{"compound": "Al3BNP3", "space_group": "Cm, No. 8", "system": "at a pressure of 6 GPa", "method": "MACE-MPA-0 (machine-learned potential)", "remark": "without LO-TO splitting", "highest zone-center phonon [cm⁻¹]": 654}
{"compound": "ZrMoSe3Te", "space_group": "P3m1, No. 156", "system": "biaxially strained by -1% in the (0001) plane", "method": "r2SCAN+rVV10", "remark": "without LO-TO splitting", "highest zone-center phonon [cm⁻¹]": 332}
{"compound": "Ga4BP5", "space_group": "I-4m2", "method": "DFT (r2SCAN)", "remark": "without LO-TO splitting", "highest zone-center phonon [cm⁻¹]": 638}
{"compound": "arsenic triselenide (As2Se3)", "space_group": "P-3m1, No. 164", "system": "+2.4% equibiaxial strain in (0001), other strain components zero", "method": "optB86b-vdW", "remark": "without LO-TO splitting", "highest zone-center phonon [cm⁻¹]": 235}
{"compound": "Ga3B4P7", "space_group": "I-4m2", "method": "DFT-PBEsol", "remark": "without LO-TO splitting", "highest zone-center phonon [cm⁻¹]": 712}
{"compound": "Ta2MoVC4", "space_group": "Pmm2, No. 25", "method": "SevenNet-l3i5 (machine-learned potential)", "remark": "without LO-TO splitting", "highest zone-center phonon [cm⁻¹]": 691}
{"compound": "ZrV2S4Se2", "space_group": "P-3m1", "system": "-0.75% biaxial strain in the (0001) plane", "method": "r2SCAN+rVV10", "remark": "without LO-TO splitting", "highest zone-center phonon [cm⁻¹]": 388}
{"compound": "MgY2O4", "space_group": "Imma, No. 74", "method": "DFT (r2SCAN)", "remark": "without LO-TO splitting", "highest zone-center phonon [cm⁻¹]": 660}
{"compound": "CuBS2", "space_group": "I-42d", "system": "+3% uniaxial strain along [001]", "method": "DFT-PBEsol", "remark": "without LO-TO splitting", "highest zone-center phonon [cm⁻¹]": 642}
{"compound": "ordered Mg0.75Zn0.25Se", "space_group": "Amm2, No. 38", "system": "biaxially strained by +1% in the (010) plane", "method": "DFT-PBEsol", "remark": "without LO-TO splitting", "highest zone-center phonon [cm⁻¹]": 304}
{"compound": "ZrMnZn4", "space_group": "F-43m", "method": "MACE-MPA-0 (machine-learned potential)", "remark": "without LO-TO splitting", "highest zone-center phonon [cm⁻¹]": 286}
{"compound": "SrPbCu2O2Se2", "space_group": "P3m1, No. 156", "method": "rVV10", "remark": "without LO-TO splitting", "highest zone-center phonon [cm⁻¹]": 461}
{"compound": "AgPdH3", "space_group": "P6_3/mmc, No. 194", "method": "MACE-MPA-0 (machine-learned potential)", "remark": "without LO-TO splitting", "highest zone-center phonon [cm⁻¹]": 1380}
{"compound": "Ag2Bi2S3Se", "space_group": "C2, No. 5", "method": "PET-MAD-S 1.6 (machine-learned potential)", "remark": "without LO-TO splitting", "highest zone-center phonon [cm⁻¹]": 259}
{"compound": "TiSi2C3", "space_group": "P3m1, No. 156", "method": "DFT-PBEsol", "remark": "without LO-TO splitting", "highest zone-center phonon [cm⁻¹]": 819}
{"compound": "Ca3Sn", "space_group": "Pm-3m, No. 221", "method": "hybrid DFT (HSE06)", "remark": "without LO-TO splitting", "highest zone-center phonon [cm⁻¹]": 224}
{"compound": "B2PAs", "space_group": "Pmc2_1, No. 26", "system": "biaxially strained by +2.4% in the (001) plane", "method": "PET-OMat-S (machine-learned potential)", "remark": "without LO-TO splitting", "highest zone-center phonon [cm⁻¹]": 728}
{"compound": "Ca4AsSbO", "space_group": "I4mm, No. 107", "method": "DFT-PBEsol", "remark": "without LO-TO splitting", "highest zone-center phonon [cm⁻¹]": 377}
{"compound": "RbPbIrH6", "space_group": "P3m1", "system": "on the lattice of KPbIrH6", "method": "DFT (r2SCAN)", "remark": "without LO-TO splitting", "highest zone-center phonon [cm⁻¹]": 2090}
{"compound": "CaCd2Zn2Te5", "space_group": "R3m, No. 160", "method": "hybrid DFT (HSE06)", "remark": "without LO-TO splitting", "highest zone-center phonon [cm⁻¹]": 230}
{"compound": "ordered Cd0.6Hg0.4Se", "space_group": "R3m, No. 160", "system": "biaxially strained by -0.5% in the (10-10) plane", "method": "DFT-PBEsol", "remark": "without LO-TO splitting", "highest zone-center phonon [cm⁻¹]": 190}
{"compound": "ordered Ge0.5Si0.5C", "space_group": "P-4m2, No. 115", "system": "biaxially strained by +2.4% in the (001) plane", "method": "DFT (r2SCAN)", "remark": "without LO-TO splitting", "highest zone-center phonon [cm⁻¹]": 756}
{"compound": "YSc2InN", "space_group": "P4/mmm", "system": "-0.75% uniaxial strain along [110]", "method": "HSE12", "remark": "without LO-TO splitting", "highest zone-center phonon [cm⁻¹]": 479}
{"compound": "YZn2GaAl", "space_group": "Imm2", "method": "MACE-MPA-0 (machine-learned potential)", "remark": "without LO-TO splitting", "highest zone-center phonon [cm⁻¹]": 251}